* GeSi2N4 (Pm, no. 6), (001) plane strained biaxially by -1%: GGA-PBE average electron effective mass 0.40 mₑ
* Ge2SiN4 (Cc, no. 9), (010) plane strained biaxially by -3%: GGA-PBEsol average electron effective mass 0.32 mₑ
* GaScMgO4 (Imma, no. 74): LDA average electron effective mass 0.34 mₑ
* Sc2Ge2Se5 (P-3m1): rev-vdW-DF2 average electron effective mass 0.24 mₑ
* Cd3Pb2S4Se (Imm2, no. 44), (001) plane strained biaxially by +0.75%: rev-vdW-DF2 (remark: doubtful) average electron effective mass 1.10 mₑ
* Y2GaN3 (P3m1, no. 156): r2SCAN+rVV10 average electron effective mass 0.21 mₑ
* wurtzite CdTe (P63mc): WC average electron effective mass 0.06 mₑ; vs expt.: CdTe (zincblende, F-43m): electron mass = 0.11 m_e (300 K)
* Ga2InBiO6 (R3, no. 146): GGA-PBE average electron effective mass 0.63 mₑ
* NbTaO5 (Pmm2, no. 25): rSCAN average electron effective mass 0.71 mₑ
* VNa3As2Cl2 (Fmm2, no. 42), under an applied pressure of 1 GPa: AM05 (remark: doubtful) average electron effective mass 2.44 mₑ
* GeZn2O3 (P3m1, no. 156): GGA-PBE average electron effective mass 0.28 mₑ
* K2SnCl6 (Fm-3m), +1.2% uniaxial strain along [110]: PW91 average electron effective mass 0.53 mₑ
* CHfSiO6 (P1, no. 1): GGA-PBEsol average electron effective mass 1.86 mₑ
* InScYN3 (P-3m1, no. 164), P-3m1-ordered, unlike-pair fraction 33%: GGA-PBE average electron effective mass 0.49 mₑ
* MoWS4, sheet, +0.75% in-plane biaxial strain: GLLB-SC average electron effective mass 0.37 mₑ
* kyanite (Al2SiO5), -1.5% axial strain in the [001] direction: GGA-PBEsol average electron effective mass 0.41 mₑ